First-principles data

Hf3ZrSe5Te3 (Pm), -4.5% biaxial strain in the (001) plane by r²SCAN+rVV10 -> energy relative to the unstrained structure 41.88 meV/atom, half-trace of the in-plane stress tensor (compression negative) -5.888 GPa
Ga3AlAsSb3 (R3m) by WC (remark: doubtful: the gap is so narrow that the bands may be crossed or inverted) -> calculated energy band gap 0.1 eV